Compound & Symmetry & System & Method & Remark & Result \\
\hline
Ti₂VSn intermetallic & P4₂/mmc & - & hybrid DFT (HSE06) & doubtful: it includes the strain energy of another functional's geometry & formation enthalpy -0.38 eV per atom \\
Ti₃Co₄ intermetallic & I4/mmm & - & AM05 & - & V/N 12.5 Å3/atom \\
Cs₂InSb (cesium indium antimonide) & P2₁/m & ε_[010] = +1%, uniaxial & RS-DDH & - & calculated band gap 0.94 eV \\
MgCdZn₄Te₆ (magnesium cadmium zinc telluride) & P3m1 & - & hybrid DFT (HSE06) & - & calculated Eg (direct) 1.853 eV; hole effective mass (harmonic mean over directions) 0.348 m₀ \\
TiSn3S7Se & R3m & +2% uniaxial strain along [0001] & DFT (PBEsol) & - & V/N 22.9 Å3/atom \\
AgAuSe₄SiZn & I4̄ & - & HLE16 & - & CBM effective mass 0.17 m₀ \\
BaCuMnTe₃ (barium copper manganese telluride) & P2₁/m & - & SevenNet-0 (machine-learned potential) & - & bulk modulus B0 29 GPa \\
CdGeLi₂Te₄ & I4̄2m & - & DFT (PBEsol) & - & frequency of the lowest Γ-point optical mode (negative values denote imaginary frequencies) 23.36 1/cm \\
SnPt₄S₁₀ (tin platinum sulfide) & C2/m & at p = 6 GPa & r2SCAN+D3(BJ) & - & V/N 17.3 Å3/atom \\
V3C & Cmcm & - & DFT (PBEsol) & - & V/N 10.6 Å3/atom \\
chalcopyrite-type P₂SnZn & - & (110) in-plane biaxial strain of +2% & SG4 & - & V/N 22.8 Å3/atom \\
Ti₁₂Cu₃Ni intermetallic & I4/mmm & - & DFT (r2SCAN) & - & density of electronic states g(E) within roughly 0.4 eV on either side of the Fermi level 1.022 states/eV per atom \\
SSc₄SeTe₄ & Cm & - & r2SCAN+rVV10 & - & hole effective mass (harmonic mean over directions) 0.306 m₀ \\
Au₂Se₃Si & Cc & - & DFT-LDA & - & formation enthalpy -0.04 eV per atom \\
Sb₄Se₇Si & P3̄m1 & - & BEEF-vdW & - & G_VRH 12.49 GPa; E_VRH 30.34 GPa; elastic stiffness coefficient c11 73.16 GPa; elastic stiffness coefficient c12 17.85 GPa; elastic stiffness coefficient c13 6.04 GPa \\
Cd4Hg6TeS3Se6 & Pm & - & Stillinger-Weber (force field) & - & frequency of the lowest Γ-point optical mode (negative values denote imaginary frequencies) 30.26 1/cm \\